Simulation summary

Q: What does r2SCAN+rVV10 give for BTe (space group Fmm2) (+1.12% [010]/[100] shear strain) (remark: doubtful)?
A: The m_h* (harmonic average over directions) is 0.278 m_0.

Task: estimate the DFT (PBEsol) result for PtCeSi (space group P63/mmc) (same cell size and shape as CeNiSi).
Answer: compression modulus 192 GPa